Relaxed structures from a DFT study of P on In's site near the interface of pseudomorphic In0.5Ga0.5As on InP(001)

They can include metastable forms and reference structures, such as a clean host or a free molecule. Learned potentials proposed many of the starting structures, and made any amorphous part.

A periodic cell (As112Ga48In143P81, charge +2), relaxed in HSE06:
384
Lattice="11.8138 11.8138 0 -11.8138 11.8138 0 0 0 35.5036" pbc="T T T"
As -1.541 1.564 0.733
As 1.533 4.338 0.739
As -7.445 7.473 0.743
As -1.537 7.474 0.745
As 4.373 7.477 0.739
As -4.374 10.245 0.748
As 1.536 10.247 0.745
As 7.446 10.251 0.733
As -7.444 13.381 0.745
As -1.534 13.384 0.748
As 4.374 13.385 0.741
As -4.371 16.154 0.745
As 1.537 16.156 0.743
As 7.438 16.15 0.741
As -1.532 19.292 0.741
As 1.532 22.057 0.741
Ga 2.95 2.954 2.228
In 0 5.905 2.18
In 5.906 5.91 2.18
Ga -2.954 8.859 2.233
Ga 2.955 8.861 2.228
Ga 8.861 8.865 2.224
In -5.909 11.814 2.184
In 0.001 11.814 2.184
In 5.91 11.814 2.175
In 11.81 11.814 2.175
Ga -2.954 14.769 2.233
Ga 2.955 14.769 2.229
Ga 8.859 14.764 2.224
In 0 17.723 2.18
In 5.905 17.719 2.18
Ga 2.951 20.673 2.229
As -1.599 4.45 3.669
As 4.308 4.455 3.67
As -4.311 7.358 3.674
As 1.598 7.36 3.67
As -7.508 10.359 3.674
As -1.597 10.36 3.674
As 4.313 10.362 3.669
As 10.215 10.362 3.671
As -10.221 13.266 3.669
As -4.311 13.268 3.674
As 1.6 13.269 3.674
As 7.504 13.266 3.671
As -1.597 16.27 3.674
As 4.31 16.267 3.675
As -4.309 19.178 3.669
As 1.596 19.175 3.675
In -0.002 2.952 5.119
In -5.909 8.859 5.12
In 0.001 8.859 5.119
In 5.908 8.862 5.119
In -5.909 14.769 5.119
In 0.001 14.769 5.119
In 5.908 14.766 5.12
In -0.002 20.676 5.12
Ga -2.954 5.903 5.161
Ga 2.953 5.907 5.16
Ga -8.865 11.814 5.161
Ga -2.954 11.814 5.161
Ga 2.957 11.814 5.161
Ga 8.86 11.814 5.162
Ga -2.954 17.725 5.161
Ga 2.953 17.721 5.163
As -4.322 4.419 6.614
As 1.583 4.422 6.609
As -1.584 7.389 6.61
As 4.323 7.393 6.609
As -10.234 10.33 6.614
As -4.324 10.328 6.609
As 1.586 10.328 6.61
As 7.491 10.33 6.613
As -7.494 13.3 6.61
As -1.584 13.3 6.609
As 4.326 13.298 6.614
As 10.228 13.298 6.613
As -4.324 16.239 6.61
As 1.585 16.237 6.614
As -1.586 19.209 6.614
As 4.321 19.205 6.614
Ga 2.951 2.955 8.08
In 0 5.905 8.079
In 5.905 5.909 8.079
Ga -2.954 8.859 8.076
Ga 2.955 8.86 8.08
Ga 8.859 8.864 8.085
In -5.909 11.814 8.074
In 0.001 11.814 8.074
In 5.91 11.814 8.084
In 11.81 11.814 8.084
Ga -2.954 14.769 8.076
Ga 2.955 14.767 8.081
Ga 8.861 14.764 8.085
In 0 17.724 8.079
In 5.906 17.718 8.079
Ga 2.951 20.675 8.081
As -4.315 7.382 9.548
As -7.5 10.34 9.549
As -1.591 10.337 9.546
As -4.317 13.291 9.546
As 1.592 13.288 9.549
As -1.593 16.246 9.549
As -1.589 4.429 9.554
As 4.312 4.434 9.552
As 1.593 7.381 9.552
As 4.316 10.336 9.553
As 10.217 10.342 9.562
As -10.225 13.292 9.553
As 7.502 13.287 9.562
As 4.316 16.243 9.555
As -4.319 19.199 9.554
As 1.59 19.198 9.555
In 0.001 2.954 11.024
Ga -2.953 5.907 11.015
Ga 2.953 5.907 11.024
In -5.909 8.859 11.009
In 0 8.86 11.012
In 5.905 8.861 11.024
Ga -8.861 11.816 11.015
Ga -2.954 11.814 11.008
Ga 2.953 11.812 11.015
Ga 8.86 11.814 11.04
In -5.908 14.768 11.011
In 0.001 14.769 11.009
In 5.908 14.766 11.022
Ga -2.955 17.722 11.015
Ga 2.953 17.721 11.019
In -0.002 20.676 11.021
As -4.318 4.438 12.493
As 1.586 4.437 12.501
As -1.582 7.375 12.488
As 4.32 7.377 12.501
As -10.23 10.349 12.492
As -4.323 10.344 12.482
As 1.585 10.341 12.489
As 7.484 10.338 12.511
As -7.493 13.287 12.488
As -1.585 13.285 12.482
As 4.322 13.279 12.493
As 10.236 13.29 12.511
As 1.581 16.249 12.491
As -4.326 16.253 12.487
As -1.59 19.19 12.493
As 4.324 19.193 12.491
Ga -8.863 8.862 13.932
Ga -2.954 8.86 13.923
Ga 2.948 8.862 13.945
Ga -8.856 14.766 13.945
Ga -2.954 14.769 13.923
Ga 2.954 14.766 13.932
Ga -2.951 2.965 13.951
In -5.906 5.906 13.972
In -0.002 5.909 13.981
In -11.801 11.818 13.993
In -5.909 11.812 13.963
In 0 11.816 13.963
In 5.893 11.81 13.993
In -5.906 17.719 13.981
In -0.003 17.723 13.972
Ga -2.956 20.663 13.951
As 4.313 4.407 15.441
As -4.305 7.408 15.425
As 1.593 7.408 15.441
As -7.503 10.321 15.426
As -1.594 10.311 15.416
As 10.216 10.315 15.429
As -4.314 13.317 15.416
As 1.595 13.307 15.426
As 7.503 13.313 15.429
As -1.603 16.22 15.425
As 4.309 16.221 15.424
As 1.596 19.221 15.424
As -1.597 4.427 15.453
As 4.287 10.314 15.456
As -10.196 13.314 15.455
As -4.312 19.201 15.453
Ga -2.954 11.814 16.83
In 0.003 2.957 16.923
Ga -2.96 5.932 16.894
Ga 2.953 5.907 16.876
In -5.92 8.847 16.896
In -0.007 8.866 16.919
In 5.902 8.857 16.923
Ga -8.835 11.808 16.896
Ga 2.927 11.82 16.896
Ga 8.86 11.814 16.866
In -5.901 14.762 16.919
In 0.012 14.781 16.896
In 5.906 14.768 16.91
Ga -2.948 17.697 16.894
Ga 2.953 17.721 16.856
In 0 20.674 16.91
As -4.372 10.432 18.326
As -1.536 13.196 18.326
As 10.279 13.199 18.35
As -4.372 4.52 18.357
As 1.538 4.526 18.369
As -1.538 7.338 18.405
As 4.368 7.288 18.369
As -10.281 10.429 18.358
As 1.489 10.427 18.406
As 7.441 10.429 18.35
As -7.397 13.202 18.406
As 4.373 13.199 18.358
As -4.37 16.29 18.405
As 1.536 16.338 18.351
As -1.536 19.108 18.357
As 4.37 19.104 18.351
In 2.953 2.953 19.919
In -3.022 8.89 19.931
In 2.953 8.861 19.919
In 8.86 8.869 19.904
In -2.886 14.738 19.931
In 2.967 14.78 19.895
In 8.859 14.759 19.904
In 0.012 17.735 19.943
In 5.894 17.707 19.943
In 2.939 20.662 19.895
In -0.004 5.908 19.965
In -5.876 11.751 19.981
In 5.914 11.814 19.952
In 11.806 11.814 19.952
In -0.032 11.877 19.981
In -5.904 17.72 19.965
P 1.463 1.5 21.404
P -1.471 4.401 21.404
P -4.435 7.385 21.411
P 1.436 7.439 21.419
P 7.376 7.413 21.404
P -7.399 10.318 21.41
P 4.443 10.315 21.405
P 1.491 13.31 21.41
P 7.379 13.31 21.407
P -7.344 16.19 21.419
P -1.473 16.243 21.411
P 4.436 16.222 21.415
P 1.47 19.22 21.415
P -1.473 22.132 21.407
P -1.651 10.498 21.589
P -4.257 13.13 21.589
In -5.892 8.877 22.837
In -0.016 14.752 22.838
In -0.008 2.947 22.903
In -2.954 5.877 22.861
In 2.953 5.907 22.866
In 5.913 8.868 22.903
In -8.892 11.814 22.861
P -2.954 11.814 22.882
In 2.983 11.814 22.861
In 8.86 11.814 22.863
In 5.913 14.761 22.898
In 2.953 17.721 22.86
In -2.954 17.752 22.862
In -0.007 20.681 22.898
In -0.02 8.882 22.959
In -5.889 14.747 22.959
P -4.257 10.513 24.186
P -1.651 13.115 24.186
P 1.48 4.436 24.345
P -7.359 7.407 24.34
P -1.484 7.357 24.347
P 4.426 7.378 24.345
P 1.503 10.346 24.348
P -7.411 13.282 24.348
P 1.451 16.221 24.34
P -4.424 16.271 24.347
P -4.426 4.431 24.356
P -10.339 10.344 24.356
P 7.39 10.347 24.355
P 4.431 13.284 24.356
P 10.329 13.282 24.355
P -1.482 19.197 24.356
In 2.941 2.966 25.839
In -5.904 5.91 25.816
In 0.012 5.896 25.839
In 5.894 5.919 25.839
In 2.965 8.848 25.839
In -8.858 8.864 25.815
In -2.889 8.883 25.803
In 8.858 8.867 25.831
In -0.024 11.749 25.803
In 5.913 11.813 25.832
In 11.807 11.815 25.832
In -5.884 11.879 25.803
In -3.019 14.745 25.803
In 2.95 14.764 25.815
In 8.861 14.761 25.831
In -0.004 17.718 25.816
P -4.428 7.432 27.243
P -7.335 10.341 27.242
P 1.427 13.287 27.242
P -1.48 16.197 27.243
P 1.476 1.476 27.294
P -1.476 4.432 27.294
P 4.43 4.431 27.299
P 1.476 7.383 27.299
P 7.382 7.383 27.294
P -1.479 10.34 27.318
P 4.43 10.338 27.294
P 10.338 10.337 27.299
P -4.429 13.288 27.318
P 7.382 13.291 27.299
P 4.426 16.25 27.28
P 1.48 19.193 27.28
In -2.953 5.932 28.747
In -8.836 11.815 28.746
In 2.928 11.814 28.746
In -2.955 17.696 28.746
In 0 2.955 28.777
In 2.953 5.907 28.785
In 0.011 8.849 28.792
In -5.898 8.87 28.766
In 5.906 8.86 28.777
In -2.954 11.814 28.808
In 8.86 11.814 28.776
In -5.919 14.779 28.792
In -0.009 14.759 28.766
In 5.902 14.772 28.763
In 2.953 17.721 28.767
In 0.004 20.67 28.764
P -1.481 1.485 30.238
P -4.427 4.443 30.215
P 1.481 4.423 30.244
P -7.384 7.396 30.224
P -1.489 7.393 30.241
P 4.425 7.392 30.244
P -10.313 10.329 30.215
P 1.48 10.337 30.241
P 7.387 10.329 30.238
P -7.388 13.291 30.241
P 4.405 13.299 30.215
P -4.419 16.235 30.241
P 1.476 16.232 30.224
P -1.481 19.186 30.215
P -4.428 10.328 30.251
P -1.48 13.301 30.251
In -2.957 2.966 31.721
In 2.952 2.951 31.74
In -5.906 5.912 31.693
In -0.003 5.906 31.703
In 5.909 5.908 31.703
In -8.856 8.862 31.729
In 2.954 8.864 31.74
In -11.802 11.811 31.684
In -5.909 11.815 31.713
In 0.001 11.813 31.713
In 5.894 11.817 31.684
In 2.948 14.766 31.73
In -0.002 17.717 31.693
In -2.951 20.663 31.721
In -2.953 8.859 31.75
In -2.955 14.769 31.75
P 4.437 4.45 33.188
P -1.476 4.452 33.187
P -4.44 7.361 33.192
P 1.468 7.365 33.187
P -7.38 10.355 33.191
P -1.472 10.359 33.197
P 4.435 10.363 33.187
P 10.349 10.352 33.168
P -10.343 13.265 33.187
P -4.436 13.27 33.197
P 1.472 13.273 33.192
P 7.371 13.276 33.168
P -1.468 16.267 33.192
P 4.434 16.267 33.176
P -4.432 19.176 33.187
P 1.472 19.175 33.176
In -0.003 2.951 34.641
In 5.909 8.863 34.641
In 5.905 14.769 34.637
In 0.001 20.673 34.637
In -2.955 5.906 34.695
In 2.953 5.907 34.69
In -5.909 8.86 34.651
In 0.001 8.859 34.652
In -8.862 11.813 34.695
In -2.954 11.814 34.702
In 2.954 11.816 34.695
In 8.86 11.814 34.667
In -5.909 14.769 34.651
In 0.001 14.769 34.651
In -2.953 17.723 34.695
In 2.953 17.721 34.685

A periodic cell (As112Ga48In143P81, charge +1, net moment 1 μB), relaxed in HSE06:
384
Lattice="11.8138 11.8138 0 -11.8138 11.8138 0 0 0 35.5036" pbc="T T T"
As -1.545 1.57 0.737
As 1.529 4.342 0.74
As -7.447 7.476 0.743
As -1.54 7.478 0.745
As 4.368 7.481 0.74
As -4.376 10.248 0.746
As 1.532 10.251 0.745
As 7.441 10.255 0.737
As -7.447 13.384 0.744
As -1.537 13.386 0.746
As 4.37 13.388 0.743
As -4.374 16.157 0.744
As 1.534 16.158 0.744
As 7.435 16.154 0.743
As -1.536 19.295 0.742
As 1.53 22.06 0.742
Ga 2.948 2.957 2.227
In -5.911 5.909 2.181
In -0.004 5.909 2.18
In 5.903 5.913 2.178
Ga -2.957 8.862 2.232
Ga 2.951 8.864 2.229
Ga 8.858 8.867 2.225
In -5.911 11.817 2.181
In -0.002 11.817 2.183
In 5.905 11.819 2.178
In 11.807 11.817 2.175
Ga -2.956 14.771 2.23
Ga 2.952 14.771 2.23
Ga 8.855 14.768 2.227
In -0.002 17.725 2.179
Ga 2.949 20.675 2.228
As -1.6 4.453 3.671
As 4.307 4.455 3.67
As -4.311 7.359 3.674
As 1.596 7.361 3.671
As -7.507 10.36 3.672
As -1.598 10.361 3.674
As 4.31 10.363 3.671
As 10.215 10.363 3.671
As -10.221 13.268 3.669
As -4.311 13.268 3.672
As 1.598 13.269 3.674
As 7.503 13.268 3.673
As -1.597 16.27 3.672
As 4.309 16.268 3.675
As -4.31 19.178 3.669
As 1.596 19.175 3.673
In -0.002 2.953 5.119
In -5.909 8.86 5.12
In 0 8.86 5.121
In 5.907 8.862 5.119
In -5.909 14.769 5.118
In 0 14.769 5.12
In 5.907 14.767 5.122
In -0.002 20.676 5.118
Ga -2.954 5.905 5.163
Ga 2.953 5.907 5.161
Ga -8.863 11.814 5.159
Ga -2.954 11.814 5.161
Ga 2.955 11.814 5.163
Ga 8.859 11.814 5.162
Ga -2.954 17.723 5.159
Ga 2.953 17.721 5.163
As -4.321 4.419 6.615
As 1.585 4.42 6.61
As -1.582 7.388 6.611
As 4.324 7.39 6.61
As -10.229 10.328 6.61
As -4.322 10.327 6.61
As 1.587 10.327 6.612
As 7.493 10.328 6.612
As -7.491 13.297 6.608
As -1.582 13.297 6.609
As 4.326 13.296 6.614
As 10.23 13.296 6.612
As -4.322 16.236 6.608
As 1.586 16.235 6.612
As -1.583 19.205 6.61
As 4.324 19.204 6.612
Ga -2.951 2.949 8.085
In -5.906 5.905 8.08
In 0.003 5.903 8.081
Ga -8.86 8.859 8.08
Ga -2.952 8.857 8.079
Ga 2.957 8.857 8.082
In -11.812 11.811 8.081
In -5.906 11.812 8.076
In 0.002 11.812 8.078
In 5.911 11.812 8.084
Ga -8.859 14.764 8.079
Ga -2.952 14.766 8.077
Ga 2.956 14.765 8.081
In -5.905 17.719 8.078
In 0.002 17.721 8.079
Ga -2.951 20.672 8.081
As 4.32 4.426 9.548
As -7.495 10.334 9.548
As -1.587 10.333 9.548
As -4.312 13.286 9.547
As -1.588 16.241 9.548
As -1.586 4.425 9.554
As -4.311 7.379 9.55
As 1.597 7.377 9.553
As 4.32 10.332 9.553
As 10.226 10.332 9.553
As -10.218 13.286 9.55
As 1.595 13.286 9.55
As 7.505 13.283 9.56
As 4.318 16.241 9.552
As -4.312 19.193 9.55
As 1.594 19.195 9.552
In 0.006 2.947 11.022
Ga -2.949 5.902 11.018
Ga 2.96 5.899 11.021
In -5.904 8.856 11.015
In 0.005 8.855 11.016
In 5.913 8.855 11.021
Ga -8.856 11.809 11.017
Ga -2.949 11.809 11.014
Ga 2.958 11.809 11.018
Ga 8.869 11.804 11.028
In -5.902 14.762 11.015
In 0.004 14.764 11.015
In 5.91 14.764 11.02
Ga -2.949 17.715 11.017
Ga 2.956 17.718 11.019
In 0.004 20.67 11.022
As -4.317 4.433 12.491
As 1.595 4.426 12.495
As -1.577 7.37 12.489
As 4.333 7.366 12.492
As -10.223 10.341 12.492
As -4.316 10.338 12.486
As 1.591 10.336 12.489
As 7.499 10.331 12.499
As -7.484 13.276 12.488
As -1.578 13.277 12.485
As 4.326 13.278 12.491
As 10.243 13.274 12.499
As -4.316 16.244 12.488
As 1.587 16.247 12.49
As -1.58 19.182 12.491
As 4.327 19.187 12.49
Ga -2.947 2.946 13.936
Ga -8.855 8.857 13.939
Ga -2.948 8.854 13.933
Ga 2.963 8.852 13.934
Ga -8.847 14.755 13.944
Ga -2.947 14.759 13.932
Ga 2.956 14.763 13.936
Ga -2.946 20.656 13.95
In -5.902 5.903 13.977
In 0.008 5.898 13.975
In -11.795 11.809 13.993
In -5.899 11.806 13.973
In 0.006 11.808 13.973
In 5.913 11.808 13.977
In -5.896 17.71 13.982
In 0.003 17.715 13.98
As -1.587 4.396 15.425
As 4.327 4.392 15.435
As -4.302 7.402 15.427
As 1.611 7.392 15.423
As -7.491 10.309 15.431
As -1.588 10.305 15.424
As 4.318 10.304 15.426
As 10.222 10.309 15.43
As -4.302 13.305 15.424
As 1.601 13.305 15.427
As 7.506 13.311 15.428
As -1.592 16.208 15.43
As 4.313 16.218 15.426
As -4.296 19.191 15.449
As 1.6 19.217 15.428
As -10.185 13.3 15.45
In 0.011 2.943 16.916
Ga -2.947 5.895 16.862
Ga 2.966 5.894 16.867
In 0.013 8.847 16.906
In 5.917 8.85 16.915
In -5.9 8.853 16.918
Ga -8.821 11.801 16.901
Ga -2.946 11.806 16.859
Ga 2.963 11.808 16.864
Ga 8.862 11.811 16.866
In -5.89 14.751 16.927
In 0.006 14.76 16.919
In 5.908 14.765 16.919
Ga -2.942 17.682 16.899
Ga 2.956 17.717 16.865
In 0.004 20.67 16.918
As -1.513 7.271 18.34
As 1.552 10.407 18.343
As 7.442 10.427 18.35
As 10.281 13.198 18.35
As -4.371 4.522 18.354
As 1.554 4.503 18.353
As 4.391 7.273 18.352
As -10.275 10.427 18.361
As -4.346 10.413 18.356
As -7.377 13.18 18.41
As -1.52 13.172 18.357
As 4.37 13.198 18.355
As -4.351 16.27 18.411
As 1.536 16.332 18.354
As -1.533 19.103 18.36
As 4.374 19.103 18.354
In -2.953 2.95 19.904
In 0.015 5.889 19.948
In -2.919 8.841 19.895
In 2.971 8.845 19.901
In 8.86 8.864 19.907
In 0.013 11.777 19.948
In -8.845 14.752 19.913
In 2.953 14.768 19.909
In 2.95 20.664 19.905
In -5.84 11.761 20.014
In 5.909 11.813 19.952
In 11.81 11.814 19.954
In -2.898 14.703 19.968
In -5.892 17.707 19.96
In 0.01 17.725 19.952
In 5.906 17.719 19.956
P 1.464 1.503 21.406
P -1.47 4.409 21.402
P -4.419 7.409 21.398
P 1.493 7.383 21.394
P 7.372 7.412 21.406
P -7.394 10.325 21.416
P -1.471 10.308 21.41
P 4.435 10.315 21.402
P 1.464 13.294 21.4
P 7.377 13.312 21.404
P -7.348 16.194 21.412
P -1.48 16.241 21.418
P 4.435 16.223 21.411
P 1.469 19.221 21.416
P -1.475 22.133 21.406
P -4.323 13.196 21.641
In -0.007 2.957 22.901
In -2.953 5.9 22.858
In 2.969 5.891 22.864
In 0.016 8.843 22.87
In -5.864 8.908 22.851
In 5.903 8.868 22.901
In -8.885 11.823 22.869
In 2.96 11.813 22.859
In 8.857 11.817 22.862
P -3.008 11.874 22.937
In -0.047 14.726 22.854
In 5.909 14.765 22.897
In -2.963 17.747 22.869
In 2.953 17.722 22.862
In -0.008 20.682 22.899
In -5.915 14.774 22.97
P -4.327 10.568 24.25
P -4.428 4.44 24.349
P -7.355 7.419 24.331
P -1.48 7.387 24.332
P 1.47 10.342 24.331
P -1.705 13.191 24.254
P 4.422 13.286 24.349
P 1.441 16.219 24.332
P 1.469 4.45 24.351
P 4.412 7.389 24.351
P -10.343 10.35 24.357
P 7.384 10.35 24.353
P -7.431 13.302 24.369
P 10.326 13.288 24.353
P -4.445 16.293 24.368
P -1.487 19.201 24.358
In -2.959 2.957 25.825
In 2.92 2.98 25.849
In -5.907 5.92 25.81
In -0.01 5.919 25.828
In 5.88 5.941 25.849
In -8.858 8.868 25.813
In -2.911 8.92 25.773
In 2.94 8.87 25.827
In 8.852 8.872 25.831
In -0.061 11.774 25.773
In 5.903 11.819 25.826
In 11.803 11.822 25.831
In -5.923 11.89 25.838
In -3.029 14.788 25.841
In 2.941 14.768 25.809
In -0.007 17.72 25.815
P -4.429 7.446 27.233
P 1.413 13.29 27.234
P 1.459 1.485 27.306
P -1.485 4.443 27.292
P 4.415 4.446 27.308
P 1.464 7.395 27.298
P 7.374 7.4 27.306
P -7.369 10.349 27.272
P 4.418 10.347 27.291
P 10.332 10.344 27.3
P -1.492 10.354 27.313
P -4.452 13.312 27.337
P 7.375 13.298 27.295
P -1.487 16.233 27.274
P 4.42 16.256 27.274
P 1.475 19.199 27.279
In -2.964 5.946 28.737
In 2.914 11.825 28.737
In -0.015 2.967 28.778
In 2.938 5.923 28.784
In -5.905 8.875 28.761
In -0.005 8.865 28.78
In 5.893 8.876 28.778
In -8.859 11.823 28.763
In -2.967 11.828 28.799
In 8.852 11.822 28.773
In -5.935 14.795 28.803
In -0.014 14.767 28.761
In 5.895 14.78 28.758
In -2.963 17.722 28.764
In 2.948 17.726 28.762
In -0.001 20.676 28.762
P -1.492 1.493 30.242
P 1.47 4.433 30.247
P -4.433 4.451 30.212
P -7.39 7.401 30.225
P -1.498 7.402 30.239
P 4.415 7.403 30.247
P -10.331 10.334 30.229
P 1.47 10.346 30.239
P 7.379 10.341 30.242
P 4.397 13.306 30.212
P 1.472 16.239 30.226
P -1.486 19.205 30.23
P -4.437 10.336 30.25
P -7.403 13.302 30.252
P -1.488 13.31 30.25
P -4.43 16.252 30.252
In -0.003 0.006 31.69
In -2.968 2.975 31.72
In 2.939 2.962 31.744
In -5.913 5.917 31.69
In -0.014 5.917 31.7
In 5.898 5.922 31.707
In -8.862 8.866 31.729
In -2.962 8.868 31.744
In 2.943 8.875 31.738
In 8.855 8.864 31.728
In -5.917 11.822 31.709
In -0.007 11.822 31.707
In 5.885 11.828 31.683
In -2.962 14.778 31.747
In 2.944 14.773 31.727
In -0.006 17.723 31.692
P -1.484 4.459 33.187
P 4.429 4.458 33.192
P -4.445 7.367 33.191
P 1.461 7.373 33.188
P 7.375 7.373 33.192
P -7.386 10.361 33.192
P -1.478 10.365 33.195
P 4.428 10.371 33.188
P 10.339 10.362 33.18
P -10.353 13.272 33.192
P -4.442 13.276 33.196
P 1.467 13.279 33.191
P 7.363 13.284 33.172
P -1.473 16.274 33.193
P 4.429 16.272 33.179
P 1.468 19.18 33.181
In -0.011 2.959 34.642
In -5.913 8.864 34.648
In -0.006 8.867 34.649
In 5.901 8.872 34.642
In -5.914 14.775 34.649
In -0.004 14.774 34.648
In 5.899 14.775 34.639
In -0.004 20.678 34.638
In -2.962 5.912 34.694
In 2.945 5.915 34.69
In -8.868 11.818 34.693
In -2.959 11.82 34.698
In 2.948 11.822 34.694
In 8.85 11.824 34.673
In -2.958 17.729 34.693
In 2.949 17.725 34.686
